Calculated properties

SnNi2Se3 (P-3m1), (0001) surface, 5.1 Å film by WC (remark: doubtful) → work function 4.12 eV